Computed values

Within DFT (r2SCAN), CaZn3 [Pnma] is found to have a compression modulus of 55 GPa.